Crystal; Space group; System; Theory; Remark; Result
Nb₄NiAs; P4/mcc, no. 124; -; PBEsol+DMFT; -; "largest lasting moment of a d shell in the paramagnet 0.109 μB; largest instantaneous moment of a d shell 1.750 μB; mass enhancement of the quasiparticles 1.170"
Cd2ZnSeTe2; I-4m2; (100) surface, 6.6 Å film; HSE06; -; electron affinity 3.6 eV
Ag₄Al₃; Cm, no. 8; (010) surface plane, 7.4 Å thick; HISS; -; work function 4.1 eV
Co₂ZnSn₄; R3̄m, no. 166; -; MACE-MPA-0 (machine-learned potential); without LO-TO splitting; top optical phonon 198 cm-1
In₄Al₃P₅Sb₂; Cm, no. 8; -; PET-OMat-S (machine-learned potential); -; bulk modulus 57 GPa
MgPd₅Ag₄; P4/mmm, no. 123; -; EAM (force field); doubtful: it relaxed to a cell whose proportions differ from the given one's by over 8%; volume 16 Å³/atom
TaW₃MoN₅; P3m1, no. 156; neutral O interstitial, supercell of 40 atoms; TM; -; density of states within about 0.4 eV of the Fermi level 0.436 states/eV per atom
BaMg₂Au; -; slab model of the (001) surface, around 13 Å in thickness, indices relative to the ordered structure's axes, outermost Mg exchanged for Cd; PBEsol; -; "mean distance to the nearest neighbour 2.915 Å; height between the outermost atoms 11.17 Å; distance from a replaced site to the nearest atom of the rest of the film 2.841 Å"
Nb2Mo3; C2/m; (100) surface, 19.4 Å film; PBEsol; -; density of states within about 0.2 eV of the Fermi level 0.633 states/eV per atom
ZrTi₆Ge₄; R3̄m, no. 166; -; PET-OMat-S (machine-learned potential); -; bulk modulus 122 GPa
ordered ZrW₀.₅Mo₁.₅; R3̄m, no. 166; -; r²SCAN; -; "lattice constant a 5.363 Å; lattice constant c 13.22 Å"
MoNi₂Cu; P4/mmm, no. 123; (110) surface plane, 3.7 Å thick; r²SCAN; -; calculated band gap 0.0 eV
SrAg₄; I4/mmm, no. 139; (100) surface plane, 8.6 Å thick; HISS+SOC; -; calculated band gap 0.0 eV
Y2ScGaN4; C2/m; (010) surface, 4.9 Å film; r²SCAN; -; surface energy 2.6 J/m2
Y₃Pt₂Ni; -; slab model of the (110) surface, ~12 Å thick ({110} of the parent cubic lattice); HSE06; -; density of states within about 0.2 eV of the Fermi level 0.480 states/eV per atom
W₅Mo₇; C2/m, no. 12; Nb-for-W substitution (next to 6 Mo and 2 W), site fraction 1/15; r2SCAN+rVV10; -; substitution energy -0.4 eV
Ca₂Pd₄InSb₃; P4̄m2, no. 115; neutral vacancy on the Sb sublattice (4-fold site), supercell of 30 atoms; r2SCAN+rVV10+SOC; -; density of states within about 0.4 eV of the Fermi level 0.495 states/eV per atom
MnCo₂Ge; Fm3̄m, no. 225; Ir-for-Mn substitution, doped with 25% iridium; PBEsol; -; "density of states within about 0.4 eV of the Fermi level 0.598 states/eV per atom; spin polarisation near the Fermi level 1.89 %; net spin moment of the cell 18.61 μB; largest spin moment on one atom 3.073 μB"
Rh₅Ge₇; I4mm, no. 107; As-for-Ge substitution (site 1 of 3), site fraction 1/21; HSE06; -; density of states within about 0.4 eV of the Fermi level 0.284 states/eV per atom
CoPdPt₂Se₆; R3̄, no. 148; -; OFR2; -; volume 20 Å³/atom
Au₃InGaSn; P2₁/m, no. 11; -; r2SCAN+SOC; -; density of states within about 0.4 eV of the Fermi level 0.322 states/eV per atom
ScTiO; P4/nmm, no. 129; (110) surface plane, 4.4 Å thick; PBEsol+DMFT; -; "largest lasting moment of a d shell in the paramagnet 0.159 μB; largest instantaneous moment of a d shell 1.639 μB; mass enhancement of the quasiparticles 1.144"
germanium telluride; -; Br-for-Te substitution (2-fold site) in a sheet, site fraction 1/16; vdW-DF3-opt2; doubtful; work function 4.4 eV
Na16Ba6N; Im-3m; neutral H interstitial, 46-atom cell; r2SCAN+D4; -; density of states within about 0.4 eV of the Fermi level 0.695 states/eV per atom